First-principles data

At the r2SCAN level, PaRhSi3 in I4mm shows a net moment of 0.12 μB/atom.

At the r2SCAN+rVV10 level, Al2TeO6 in Fddd shows a net moment of 0.00 μB/atom.

At the r2SCAN level, Ba4Ca2Al9 in R3m shows a net moment of 0.00 μB/atom.

At the r2SCAN level, AcPdGe3 in I4mm shows a net moment of 0.00 μB/atom.

At the r2SCAN+rVV10 level, orthorhombic PbZr₃Si₄O₁₆ in C222 shows a net moment of 0.00 μB/atom.

At the r2SCAN level, orthorhombic Ca₂CdAs₂ in Cmc2₁ shows a net moment of 0.00 μB/atom.

According to r2SCAN, orthorhombic BaYPt₂ in Pmmn has a net moment of 0.00 μB/atom.